Calculated properties

[DFT (r2SCAN)] tetragonal Al4GaBa2Si3 (space group P-4m2): dNN(Al–Si) = 2.63 Å, dNN(Ga–Al) = 2.64 Å, dNN(Ba–Ga) = 3.40 Å